Relaxed structures from a DFT study of these cases:
- S on Si's site with added H near the interface of SiO2 on Si0.75Ge0.25(001) strained to Si
- S on Si's site near the interface of SiO2 on Si0.75Ge0.25(001) strained to Si

They can include metastable forms and reference structures, such as a clean host or a free molecule. Learned potentials proposed many of the starting structures, and made any amorphous part.

A periodic cell (Ge20H6O69SSi112, charge +1, net moment 1 μB), relaxed in r2SCAN:
208
Lattice="10.8886 0 0 0 10.8886 0 0.5327 0.1803 30.2467" pbc="T T T"
O 8.319 2.692 0.243
O 2.8 8.185 0.154
Si 4.393 4.106 0.629
Si 1.643 7.088 0.592
Si 3.925 9.307 0.615
Si 1.273 1.269 0.701
Si 7.44 7.366 0.741
Si 9.129 9.091 0.734
Si 7.238 1.553 0.756
Si 9.438 3.763 0.818
Si 2.8 5.402 1.841
Si 8.312 5.51 1.942
Si 5.569 8.188 1.925
Si 2.818 0.028 1.958
Si 5.671 2.758 2.048
Si 0.076 8.185 1.963
Si 8.277 10.834 2.088
Si 0.038 2.596 2.167
Si 4.193 6.764 3.245
Si 4.203 1.388 3.317
Si 1.488 4.055 3.311
Si 1.458 9.542 3.325
Si 6.997 4.142 3.378
Si 9.676 6.781 3.37
Si 6.835 9.532 3.396
Si 9.604 1.263 3.504
Si 2.852 8.158 4.634
Si 2.859 2.741 4.702
Ge 5.527 5.433 4.721
Si 8.27 8.163 4.703
Si 8.302 2.744 4.761
Ge 0.117 5.381 4.754
Ge 0.113 10.804 4.825
Ge 5.489 10.887 4.78
Ge 1.504 1.372 6.146
Ge 6.921 1.396 6.146
Si 4.185 4.066 6.128
Ge 1.512 6.819 6.102
Si 4.123 9.483 6.132
Si 9.649 4.022 6.187
Ge 6.909 6.824 6.15
Si 9.598 9.453 6.163
Si 5.529 2.732 7.517
Si 2.854 5.435 7.498
Si 8.286 5.41 7.508
Si 10.99 8.136 7.512
Si 5.485 8.173 7.535
Si 2.819 10.85 7.54
Si 8.284 10.865 7.503
Si 10.998 2.673 7.577
Si 6.885 9.544 8.839
Si 9.63 1.276 8.935
Si 4.173 1.367 8.858
Si 1.535 4.046 8.853
Si 6.927 4.053 8.864
Si 4.117 6.818 8.927
Si 9.639 6.778 8.861
Si 1.447 9.483 8.901
Si 8.245 8.167 10.148
Si 8.279 2.687 10.231
Ge 5.51 5.398 10.226
Ge 11.029 5.384 10.215
Ge 5.518 10.901 10.25
Si 2.875 2.721 10.261
Si 2.763 8.188 10.352
Ge 10.971 10.75 10.382
Si 9.668 4.005 11.573
Ge 6.91 6.817 11.566
Ge 1.537 1.345 11.672
Ge 6.884 1.409 11.687
Si 4.21 4.058 11.69
Si 9.516 9.334 11.735
Si 4.167 9.568 11.677
Ge 1.397 6.772 11.815
Si 8.499 5.578 12.825
Si 11.022 2.709 13.002
Si 10.198 7.368 12.983
Si 5.562 8.207 12.962
Si 8.215 10.822 12.988
Si 2.919 5.429 13.09
Si 2.925 10.953 13.135
Si 5.642 2.881 13.154
Si 9.616 1.287 14.234
Si 1.48 9.447 14.233
Si 1.543 4.042 14.378
Si 7.175 4.311 14.412
Si 4.298 6.882 14.379
Si 6.887 9.505 14.4
Si 4.278 1.494 14.556
S 10.15 7.363 15.252
Si 10.928 10.745 15.536
Si 8.404 2.706 15.65
Si 2.825 8.187 15.656
Ge 5.851 5.754 15.816
Ge 5.631 10.928 15.914
Si 3.054 3.013 15.964
Ge 0.347 5.315 15.991
Si 8.226 8.348 15.969
O 1.093 0.905 16.247
Si 10.067 3.567 17.048
Si 7.34 1.238 17.144
Si 4.281 4.644 17.089
Si 3.969 9.643 17.066
Si 1.921 6.647 17.178
Si 9.469 9.866 17.161
Si 0.856 1.972 17.445
O 2.353 2.614 17.447
Ge 6.932 7.174 17.558
O 8.485 0.188 17.684
O 3.16 5.705 17.676
H 3.036 10.567 17.767
O 6.828 2.078 18.435
H 9.635 3.918 18.41
O 5.066 4.038 18.372
O 1.16 7.288 18.459
O 10.051 9.046 18.457
Si 5.319 8.594 18.617
O 0.372 1.158 18.753
Si 6.362 3.458 19.136
O 7.596 4.521 19.176
O 9.632 6.482 19.175
Si 10.681 7.737 19.198
Si 8.063 6.068 19.426
O 5.926 9.892 19.432
O 4.729 7.572 19.756
Si 10.976 1.249 20.351
O 5.892 3.138 20.626
O 9.387 1.208 20.713
O 11.083 8.175 20.695
O 0.731 2.643 20.818
Si 5.666 10.442 20.948
O 4.678 0.824 21.018
O 7.814 6.365 21.007
O 0.757 10.808 21.006
O 3.301 3.019 21.218
Si 4.575 7.7 21.376
Si 4.747 2.379 21.476
O 7.085 10.918 21.518
O 1.621 5.008 21.597
O 3.054 7.314 21.746
Si 10.977 9.477 21.657
Si 8.629 0.294 21.836
Si 1.815 3.389 21.754
O 4.979 9.223 21.775
O 9.395 9.757 21.884
O 5.541 6.676 22.153
Si 7.035 6.135 22.427
Si 2.343 6.101 22.552
O 7.014 4.574 22.877
O 5.23 2.557 23.009
O 0.815 9.188 23.057
O 1.524 2.847 23.243
O 8.728 1.019 23.265
O 3.485 5.269 23.341
O 7.679 7.004 23.626
O 1.335 6.697 23.654
Si 6.223 3.53 23.85
H 1.961 3.241 24.006
Si 0.666 8.059 24.206
O 10.012 7.747 24.47
Si 8.089 1.224 24.73
O 7.213 2.586 24.704
O 5.352 4.402 24.899
Si 3.919 5.136 24.885
Si 8.58 7.236 24.953
O 7.187 10.809 25.126
O 2.751 4.203 25.526
O 4.022 6.59 25.566
O 1.348 8.573 25.556
O 9.323 1.428 25.752
O 8.714 5.825 25.751
O 7.973 8.39 25.922
O 5.447 8.828 25.932
Si 6.883 9.57 26.142
H 2.791 10.596 26.056
O 0.75 2.696 26.367
Si 4.544 7.676 26.652
Si 2.137 9.438 26.673
Si 2.024 3.575 26.828
Si 10.154 2.239 26.868
O 9.351 3.612 27.209
Si 8.956 5.189 27.223
O 3.265 8.431 27.301
O 3.096 2.627 27.572
O 6.914 10.204 27.638
O 5.263 4.165 27.651
O 1.613 4.8 27.789
O 5.402 6.845 27.759
O 1.091 9.964 27.792
O 10.161 6.035 27.932
O 5.352 1.456 27.967
O 10.354 1.202 28.106
O 7.588 5.35 28.061
Si 4.548 2.828 28.246
Si 6.006 5.451 28.328
Si 6.135 0.241 28.711
Si 0.568 5.533 28.774
Si 11.011 10.773 28.801
O 9.897 9.752 29.406
O 1.366 6.734 29.506
O 5.087 10.194 29.523
H 7.689 7.317 29.552
O 7.201 0.936 29.701
O 4.401 3.119 29.837
O 10.917 4.445 29.836
O 5.747 5.369 29.936
H 2.328 2.391 29.955
O 0.937 0.334 30.121

A periodic cell (Ge20H6O69SSi112, charge +1, net moment 1 μB), relaxed in r2SCAN:
208
Lattice="10.8886 0 0 0 10.8886 0 0.5327 0.1803 30.2467" pbc="T T T"
O 2.792 8.227 0.147
O 8.307 2.738 0.235
Si 4.366 4.128 0.614
Si 1.635 7.129 0.578
Si 3.921 9.344 0.612
Si 1.256 1.302 0.692
Si 7.232 1.589 0.738
Si 7.418 7.406 0.742
Si 9.116 9.123 0.728
Si 9.42 3.809 0.821
Si 2.782 5.439 1.829
Si 2.807 0.071 1.949
Si 8.287 5.554 1.946
Si 0.067 8.229 1.948
Si 5.552 8.23 1.934
Si 5.654 2.791 2.028
Si 8.267 10.876 2.075
Si 10.91 2.636 2.162
Si 4.168 6.804 3.244
Si 4.183 1.439 3.306
Si 1.463 4.109 3.304
Si 1.439 9.587 3.319
Si 6.963 4.181 3.374
Si 9.657 6.844 3.355
Si 6.818 9.589 3.389
Si 9.582 1.31 3.501
Si 2.833 8.205 4.635
Si 2.841 2.797 4.691
Ge 0.091 5.452 4.736
Ge 5.497 5.476 4.724
Si 8.257 8.228 4.695
Ge 5.47 0.058 4.769
Si 8.274 2.79 4.759
Ge 0.092 10.853 4.821
Ge 1.482 1.434 6.13
Si 4.15 4.116 6.14
Ge 1.481 6.876 6.107
Ge 6.896 6.882 6.125
Si 4.112 9.542 6.12
Ge 6.885 1.448 6.155
Si 9.616 4.106 6.158
Si 9.567 9.523 6.175
Si 8.246 0.044 7.532
Si 5.502 2.791 7.535
Si 10.976 2.775 7.526
Si 2.809 5.483 7.511
Si 8.25 5.474 7.503
Si 5.492 8.235 7.511
Si 10.959 8.203 7.517
Si 2.809 10.918 7.517
Si 4.146 1.418 8.873
Si 9.581 1.451 8.884
Si 1.481 4.092 8.881
Si 6.879 4.139 8.882
Si 9.605 6.834 8.858
Si 4.114 6.885 8.876
Si 1.423 9.581 8.872
Si 6.867 9.575 8.877
Ge 10.964 5.438 10.234
Ge 5.445 5.468 10.244
Si 8.244 8.197 10.2
Ge 10.956 0.081 10.257
Si 2.842 2.768 10.287
Si 8.24 2.818 10.278
Si 2.78 8.262 10.267
Ge 5.486 10.945 10.272
Ge 6.842 6.862 11.614
Si 9.545 9.583 11.565
Ge 1.48 1.431 11.719
Ge 6.852 1.473 11.688
Si 4.146 4.114 11.727
Si 9.642 4.109 11.691
Ge 1.467 6.8 11.662
Si 4.111 9.606 11.68
Si 10.903 8.218 12.887
Si 8.195 5.44 12.982
Si 5.504 8.275 13.001
Si 8.205 10.894 12.976
Si 11.001 2.807 13.106
Si 2.839 5.482 13.132
Si 2.796 10.912 13.15
Si 5.514 2.831 13.164
S 9.074 7.313 13.967
Si 9.612 1.313 14.27
Si 4.256 6.908 14.407
Si 1.397 9.371 14.376
Si 6.798 9.647 14.356
Si 1.382 4.245 14.529
Si 4.099 1.502 14.562
Si 6.996 4.137 14.563
Si 10.892 10.737 15.588
Si 8.401 2.614 15.777
Si 2.788 8.098 15.799
Ge 5.806 5.775 15.853
Ge 5.518 10.974 15.897
Si 2.962 3.089 15.977
Si 9.273 7.32 16.187
O 1.108 0.813 16.326
Ge 11.008 5.472 16.258
Si 4.297 4.599 17.142
Si 4.042 9.549 17.109
Si 9.556 9.552 17.114
Si 7.341 1.016 17.157
Si 10.083 3.494 17.161
Si 1.92 6.537 17.377
Si 0.863 1.91 17.496
O 2.337 2.602 17.465
Ge 7.188 7.043 17.479
O 8.31 10.588 17.471
O 3.185 5.602 17.847
H 3.173 10.384 17.987
O 5.197 3.816 18.247
O 6.974 1.854 18.519
H 9.662 3.666 18.563
Si 5.57 8.549 18.552
O 10.093 8.958 18.557
O 1.257 7.253 18.681
O 0.412 1.078 18.805
Si 6.448 3.276 19.12
O 7.662 4.361 19.209
O 9.701 6.384 19.268
Si 10.726 7.661 19.345
O 6.046 9.876 19.404
Si 8.12 5.916 19.451
O 4.982 7.487 19.669
Si 10.979 1.203 20.388
O 5.891 3.049 20.598
O 9.379 1.162 20.706
O 11.049 8.129 20.849
O 0.719 2.603 20.851
Si 5.694 10.401 20.912
O 4.669 0.756 20.982
O 7.857 6.237 21.024
O 0.744 10.775 21.081
O 3.301 2.96 21.212
Si 4.667 7.622 21.271
Si 4.745 2.307 21.459
O 1.638 4.971 21.573
O 3.128 7.224 21.568
O 7.07 10.912 21.555
O 5.005 9.155 21.688
Si 1.823 3.354 21.759
Si 10.951 9.47 21.76
Si 8.615 0.294 21.86
O 9.369 9.756 21.97
O 5.582 6.623 22.132
Si 7.059 6.058 22.434
Si 2.396 6.089 22.469
O 7.006 4.507 22.901
O 5.23 2.489 22.994
O 0.784 9.226 23.172
O 8.721 1.077 23.258
O 1.546 2.84 23.259
O 3.518 5.267 23.299
O 1.427 6.741 23.573
O 7.689 6.948 23.627
Si 6.193 3.471 23.86
H 1.953 3.274 24.017
Si 0.685 8.01 24.233
O 10.049 7.601 24.466
Si 8.098 1.225 24.737
O 7.173 2.551 24.751
O 5.306 4.342 24.895
Si 3.912 5.141 24.854
Si 8.588 7.182 24.954
O 7.236 10.781 25.112
O 2.705 4.265 25.505
O 4.057 6.594 25.533
O 1.327 8.462 25.627
O 9.338 1.439 25.748
O 8.664 5.779 25.773
O 8.017 8.373 25.904
O 5.486 8.818 25.91
H 2.744 10.538 25.992
Si 6.923 9.553 26.132
O 0.752 2.724 26.369
Si 4.578 7.671 26.627
Si 2.138 9.392 26.677
Si 2.029 3.603 26.818
Si 10.166 2.242 26.87
O 9.351 3.598 27.244
Si 8.958 5.175 27.245
O 3.308 8.428 27.292
O 3.126 2.651 27.517
O 5.309 4.165 27.646
O 6.93 10.202 27.626
O 5.441 6.842 27.729
O 1.637 4.801 27.822
O 1.126 9.948 27.816
O 10.183 6.039 27.897
O 5.358 1.46 27.957
O 10.383 1.194 28.093
O 7.62 5.352 28.126
Si 4.563 2.84 28.225
Si 6.028 5.457 28.333
Si 6.152 0.249 28.695
Si 0.577 5.56 28.771
Si 11.028 10.768 28.801
O 9.897 9.76 29.395
O 1.365 6.778 29.486
O 5.107 10.212 29.522
H 7.654 7.366 29.555
O 7.217 0.961 29.678
O 4.381 3.141 29.813
H 2.292 2.416 29.927
O 10.906 4.503 29.851
O 5.721 5.399 29.933
O 0.93 0.342 30.132

A periodic cell (Ge20H6O69SSi112, charge +1, net moment 1 μB), relaxed in r2SCAN:
208
Lattice="10.8886 0 0 0 10.8886 0 0.5327 0.1803 30.2467" pbc="T T T"
O 2.813 8.216 0.149
O 8.328 2.731 0.246
Si 4.406 4.124 0.626
Si 1.654 7.118 0.579
Si 3.939 9.336 0.618
Si 1.284 1.3 0.693
Si 7.452 7.4 0.747
Si 9.147 9.121 0.735
Si 7.255 1.581 0.752
Si 9.443 3.803 0.829
Si 2.814 5.432 1.831
Si 5.583 8.225 1.934
Si 2.832 0.066 1.957
Si 5.689 2.79 2.047
Si 8.321 5.553 1.96
Si 0.098 8.226 1.956
Si 8.299 10.871 2.086
Si 0.052 2.628 2.166
Si 4.203 6.797 3.244
Si 4.215 1.433 3.315
Si 1.503 4.094 3.306
Si 1.471 9.582 3.329
Si 7.001 4.18 3.389
Si 9.694 6.845 3.369
Si 6.853 9.579 3.396
Si 9.616 1.304 3.51
Si 2.873 8.2 4.636
Si 2.882 2.792 4.706
Ge 0.138 5.442 4.734
Ge 5.534 5.477 4.736
Si 8.295 8.23 4.714
Ge 5.513 0.055 4.774
Si 8.319 2.791 4.768
Ge 0.129 10.85 4.833
Ge 1.52 1.429 6.144
Ge 1.532 6.86 6.104
Ge 6.939 6.875 6.141
Si 4.154 9.535 6.118
Ge 6.931 1.449 6.157
Si 4.197 4.111 6.158
Si 9.666 4.106 6.164
Si 9.609 9.529 6.198
Si 0.137 2.785 7.541
Si 5.565 2.789 7.548
Si 2.861 5.483 7.53
Si 8.301 5.466 7.515
Si 5.536 8.239 7.519
Si 11.004 8.174 7.508
Si 2.853 10.905 7.518
Si 8.297 0.073 7.554
Si 4.192 1.417 8.859
Si 9.629 1.495 8.922
Si 1.523 4.104 8.904
Si 6.952 4.13 8.908
Si 9.647 6.829 8.873
Si 4.178 6.881 8.894
Si 1.47 9.539 8.852
Si 6.907 9.594 8.872
Si 8.279 8.206 10.189
Ge 11 10.934 10.205
Ge 5.53 0.069 10.271
Si 2.909 2.773 10.275
Ge 10.998 5.439 10.277
Ge 5.551 5.479 10.267
Si 2.827 8.243 10.279
Si 8.314 2.868 10.375
Si 9.571 9.598 11.538
Ge 1.565 1.348 11.624
Ge 6.966 6.862 11.642
Ge 6.902 1.474 11.702
Si 4.243 4.106 11.707
Ge 1.509 6.786 11.693
Si 4.169 9.59 11.663
Si 9.739 4.155 11.84
Si 10.946 8.272 12.86
Si 11.099 2.644 13.038
Si 5.547 8.233 12.969
Si 8.213 10.87 12.983
Si 2.895 5.408 13.1
Si 2.88 10.926 13.122
Si 5.636 2.879 13.182
Si 9.143 5.234 13.93
S 9.08 7.447 13.929
Si 9.597 1.301 14.279
Si 4.265 6.885 14.348
Si 1.402 9.459 14.313
Si 1.608 3.93 14.422
Si 6.776 9.618 14.395
Si 4.232 1.459 14.541
Si 7.104 4.199 14.636
Si 2.754 8.12 15.648
Si 10.878 10.754 15.605
Ge 10.918 5.144 15.687
Si 8.367 2.576 15.819
Si 8.126 8.377 15.809
Ge 5.741 5.758 15.861
Ge 5.494 10.914 15.937
Si 3.065 2.904 15.97
O 1.114 0.835 16.296
Si 1.656 6.522 16.961
Si 10.109 3.446 17.114
Si 4.152 4.596 17.068
Si 3.879 9.556 17.09
Si 9.407 9.785 17.14
Si 7.22 1.112 17.205
Si 0.886 1.89 17.51
O 2.39 2.517 17.472
O 2.862 5.54 17.493
Ge 6.924 7.164 17.498
O 8.301 10.864 17.715
H 2.951 10.447 17.836
O 0.995 7.16 18.297
O 4.945 4.052 18.383
O 9.93 8.932 18.428
O 6.684 2.01 18.454
H 9.728 3.919 18.457
Si 5.3 8.544 18.602
O 0.435 1.041 18.808
Si 6.245 3.426 19.114
O 7.504 4.462 19.105
Si 10.598 7.632 19.147
O 9.562 6.377 19.184
Si 7.987 5.999 19.384
O 5.885 9.848 19.419
O 4.745 7.496 19.741
Si 10.969 1.149 20.386
O 5.804 3.148 20.622
O 11.082 8.095 20.614
O 9.367 1.078 20.689
O 0.671 2.554 20.887
Si 5.637 10.383 20.941
O 4.682 0.786 21.015
O 7.725 6.304 20.961
O 0.749 10.717 21.049
O 3.241 2.922 21.274
Si 4.544 7.639 21.358
Si 4.713 2.334 21.491
O 7.067 10.805 21.532
O 1.583 4.926 21.64
Si 10.964 9.36 21.63
O 3.024 7.222 21.712
O 4.907 9.175 21.746
Si 8.618 0.174 21.827
Si 1.762 3.306 21.81
O 9.38 9.632 21.868
O 5.511 6.655 22.182
Si 7.005 6.097 22.412
Si 2.342 6.021 22.562
O 6.993 4.538 22.862
O 5.231 2.502 23.014
O 0.811 9.053 23.019
O 8.747 0.919 23.245
O 1.476 2.789 23.309
O 3.507 5.201 23.331
O 7.686 6.963 23.595
O 1.373 6.614 23.703
Si 6.228 3.483 23.839
H 1.922 3.197 24.059
Si 0.67 7.976 24.212
O 10.02 7.658 24.477
Si 8.124 1.186 24.707
O 7.252 2.549 24.662
O 5.364 4.342 24.906
Si 3.944 5.102 24.878
Si 8.567 7.191 24.938
O 7.212 10.791 25.137
O 2.764 4.206 25.544
O 4.072 6.568 25.533
O 1.332 8.55 25.55
O 9.365 1.421 25.715
O 8.67 5.783 25.747
O 7.974 8.36 25.899
O 5.455 8.829 25.932
H 2.801 10.558 26.028
Si 6.9 9.552 26.144
O 0.77 2.707 26.383
Si 4.562 7.658 26.631
Si 2.142 9.409 26.656
Si 2.047 3.577 26.849
Si 10.17 2.231 26.852
O 9.349 3.591 27.204
Si 8.963 5.17 27.218
O 3.267 8.392 27.274
O 3.123 2.622 27.58
O 6.937 10.188 27.643
O 5.293 4.164 27.653
O 5.429 6.84 27.74
O 1.649 4.796 27.824
O 1.115 9.954 27.786
O 10.19 6.022 27.883
O 5.386 1.46 27.961
O 10.364 1.189 28.085
O 7.618 5.348 28.092
Si 4.577 2.828 28.248
Si 6.031 5.454 28.328
Si 6.167 0.245 28.708
Si 0.583 5.553 28.767
Si 11.037 10.775 28.789
O 9.922 9.763 29.405
O 1.369 6.769 29.493
O 5.111 10.215 29.528
H 7.699 7.347 29.559
O 7.231 0.951 29.696
O 4.431 3.122 29.839
O 10.912 4.494 29.846
O 5.754 5.39 29.933
H 2.336 2.435 29.959
O 0.967 0.359 30.099

A periodic cell (Ge20H6O69SSi112), relaxed in r2SCAN:
208
Lattice="10.8886 0 0 0 10.8886 0 0.5327 0.1803 30.2467" pbc="T T T"
O 2.835 8.219 0.138
O 8.348 2.737 0.242
Si 4.42 4.138 0.634
Si 1.674 7.125 0.579
Si 3.955 9.341 0.622
Si 1.299 1.307 0.705
Si 9.163 9.127 0.742
Si 7.271 1.591 0.752
Si 9.462 3.807 0.833
Si 7.475 7.401 0.757
Si 2.83 5.441 1.836
Si 5.603 8.229 1.936
Si 2.848 0.065 1.961
Si 5.707 2.796 2.045
Si 8.349 5.553 1.969
Si 0.121 8.23 1.953
Si 8.314 10.877 2.085
Si 0.07 2.637 2.173
Si 4.226 6.8 3.249
Si 4.239 1.43 3.315
Si 1.526 4.1 3.312
Si 1.494 9.577 3.334
Si 7.025 4.176 3.389
Si 9.734 6.841 3.371
Si 6.877 9.58 3.4
Si 9.636 1.304 3.511
Si 2.897 8.198 4.645
Si 2.906 2.791 4.701
Ge 5.561 5.474 4.733
Si 8.33 8.225 4.704
Ge 5.537 0.054 4.78
Si 8.338 2.786 4.772
Ge 0.174 5.447 4.755
Ge 0.15 10.847 4.83
Ge 1.547 1.423 6.134
Ge 1.574 6.863 6.134
Ge 6.982 6.867 6.126
Si 4.185 9.527 6.125
Ge 6.957 1.443 6.171
Si 4.224 4.106 6.151
Si 9.69 4.097 6.162
Si 9.637 9.516 6.195
Si 0.156 2.765 7.531
Si 2.919 5.475 7.545
Si 8.334 5.461 7.512
Si 0.143 8.182 7.527
Si 5.586 8.222 7.502
Si 2.876 10.904 7.512
Si 8.322 0.049 7.553
Si 5.58 2.789 7.553
Si 4.213 1.405 8.865
Si 9.671 1.444 8.914
Si 1.546 4.089 8.875
Si 6.986 4.118 8.906
Si 9.678 6.815 8.878
Si 4.275 6.862 8.903
Si 1.512 9.55 8.866
Si 6.941 9.564 8.879
Si 2.899 8.226 10.232
Si 8.339 8.22 10.205
Si 2.905 2.76 10.263
Si 8.333 2.814 10.329
Ge 11.064 5.44 10.253
Ge 5.634 5.467 10.323
Ge 5.551 10.931 10.263
Ge 11.018 10.907 10.252
Ge 1.537 6.881 11.63
Si 9.693 9.489 11.609
Ge 1.559 1.376 11.664
Ge 6.921 1.428 11.7
Si 4.235 4.09 11.691
Si 9.727 4.147 11.742
Ge 7.045 6.905 11.729
Si 4.173 9.592 11.669
Si 8.275 10.808 12.942
Si 11.046 2.704 13.036
Si 2.899 5.477 13.024
Si 10.768 7.922 12.956
Si 5.537 8.242 12.994
Si 5.529 2.769 13.149
Si 2.808 10.851 13.14
Si 8.399 5.515 13.169
Si 9.611 1.278 14.248
Si 1.289 9.308 14.194
Si 1.549 4.072 14.356
Si 4.237 6.894 14.374
Si 6.916 9.505 14.382
Si 4.167 1.389 14.525
Si 6.959 4.13 14.478
S 9.071 6.223 15.285
Si 10.89 10.688 15.533
Si 8.354 2.627 15.683
Si 2.737 8.176 15.657
Ge 5.733 5.731 15.832
Si 3.017 2.959 15.926
Si 8.162 8.185 15.918
Ge 5.584 10.888 15.877
Ge 11.135 5.25 15.963
O 1.098 0.766 16.29
Si 7.289 1.133 17.132
Si 10.056 3.454 17.056
Si 4.186 4.589 17.079
Si 3.904 9.628 17.052
Si 9.437 9.728 17.098
Si 1.821 6.615 17.152
Si 0.834 1.873 17.441
O 2.308 2.563 17.411
Ge 6.8 7.18 17.571
O 8.357 10.863 17.624
O 2.998 5.59 17.652
H 3.02 10.602 17.745
O 4.999 3.962 18.346
O 6.803 2 18.431
H 9.644 3.819 18.426
O 10.009 8.978 18.439
O 1.099 7.221 18.473
Si 5.214 8.581 18.629
O 0.396 1.089 18.787
Si 6.311 3.393 19.096
O 7.53 4.475 19.136
O 9.556 6.423 19.148
Si 10.612 7.668 19.192
Si 7.975 6.032 19.381
O 5.85 9.86 19.462
O 4.596 7.575 19.776
Si 10.957 1.182 20.366
O 5.852 3.09 20.601
O 9.359 1.132 20.697
O 10.998 8.107 20.698
O 0.69 2.572 20.879
O 7.752 6.331 20.975
Si 5.62 10.403 20.976
O 0.723 10.738 21.029
O 4.636 0.788 21.065
O 3.267 2.988 21.234
Si 4.505 7.679 21.394
Si 4.718 2.352 21.478
O 7.049 10.87 21.54
O 1.576 4.958 21.637
Si 10.932 9.407 21.663
Si 8.598 0.246 21.837
Si 1.783 3.337 21.785
O 2.99 7.29 21.798
O 4.932 9.191 21.817
O 9.358 9.708 21.925
O 5.489 6.645 22.142
Si 6.991 6.116 22.398
Si 2.302 6.054 22.583
O 6.991 4.557 22.856
O 5.211 2.548 23.009
O 0.801 9.111 23.049
O 8.716 1.01 23.248
O 1.524 2.805 23.286
O 3.468 5.235 23.349
O 7.634 6.983 23.608
O 1.302 6.629 23.709
Si 6.212 3.519 23.838
H 1.972 3.216 24.033
Si 0.633 8.01 24.216
O 9.971 7.724 24.45
Si 8.096 1.228 24.718
O 7.21 2.583 24.692
O 5.357 4.395 24.898
Si 3.926 5.132 24.887
Si 8.538 7.219 24.932
O 7.201 10.813 25.128
O 2.765 4.21 25.549
O 4.042 6.598 25.546
O 1.293 8.543 25.573
O 9.338 1.451 25.728
O 8.689 5.815 25.74
O 7.944 8.376 25.907
O 5.433 8.86 25.939
H 2.772 10.557 25.99
Si 6.882 9.579 26.143
O 0.763 2.713 26.388
Si 4.544 7.686 26.641
Si 2.118 9.424 26.652
Si 10.159 2.253 26.861
Si 2.04 3.587 26.851
O 9.35 3.622 27.204
Si 8.964 5.201 27.216
O 3.249 8.422 27.281
O 3.116 2.637 27.589
O 5.281 4.186 27.649
O 6.934 10.217 27.637
O 5.412 6.863 27.744
O 1.638 4.816 27.808
O 1.107 9.994 27.779
O 10.185 6.048 27.897
O 5.382 1.48 27.963
O 10.347 1.211 28.093
O 7.606 5.377 28.067
Si 4.573 2.848 28.253
Si 6.022 5.475 28.326
Si 6.169 0.268 28.712
Si 0.584 5.569 28.771
Si 11.03 10.8 28.797
O 9.927 9.774 29.407
O 1.384 6.777 29.49
O 5.122 10.229 29.529
H 7.728 7.343 29.568
O 7.241 0.973 29.688
O 4.437 3.142 29.841
O 10.924 4.497 29.84
O 5.762 5.403 29.93
H 2.356 2.437 29.968
O 0.967 0.383 30.099
